Computed values

* trigonal CoC₄ in P3̄m1: r²SCAN+rVV10 (remark: the magnetic order is undecided) maximum atomic magnetic moment μ_max 1.36 μB, μ_0M_s 0.36 T, absolute DOS spin polarization at E_F 5 %, lowest energy among non-FM spin configurations, referenced to FM 1 meV per magnetic atom
* triclinic LaWO₅ in P1̄: r²SCAN+rVV10 computed bandgap energy 3.2 eV
* tetragonal CaMnO₂ in I4̄2d: r2SCAN modulus of rigidity 21 GPa, modulus of elasticity 59 GPa
* tetragonal InAlSb₂ in P4̄m2: r²SCAN+rVV10 modulus of rigidity 27 GPa, modulus of elasticity 68 GPa
* MoGaAs in Fdd2: r2SCAN modulus of rigidity 84 GPa, modulus of elasticity 211 GPa
* monoclinic Ge₂ON₂ in C2/c: r2SCAN magnetic moment 0.0 Bohr magnetons per atom
* hexagonal HfTiMn₃SiH₃ in P6₃mc: PBEsol E_f -0.4 eV/atom
* monoclinic Mn₂IrAl in Pm: r2SCAN computed bandgap energy 0.0 eV
* LaScHfO5 in C2/m: r2SCAN E_f -3.7 eV/atom
* monoclinic FeZrO₄ in P2₁/c: r²SCAN+U E_f -2.4 eV/atom
* alpha-B: r2SCAN modulus of rigidity 210 GPa, modulus of elasticity 476 GPa [observed: B (phase not stated): shear modulus 165.3 GPa (fiber), Young's modulus 440 GPa (298 K)]
* tetragonal CuSn₂O₃ in I4/mmm: r²SCAN+rVV10 E_f -1.2 eV/atom
* Si2CO2 in C2: r²SCAN+rVV10 theoretical density 2.94 g/cm^3, signed distance to the hull of all other phases (positive above) 132 meV per atom, cohesive energy (E_coh) 6.44 eV/atom
* tetragonal MnFeSe₂ in I4̄2d: r2SCAN magnetic moment 0.2 Bohr magnetons per atom
* tetragonal TcMn₂B in I4̄: r2SCAN bulk elastic modulus 158 GPa
* hexagonal BaGe₂NbN₅ in P6₃/mmc, without spin polarization: r2SCAN cell volume per atom 15 Å³/atom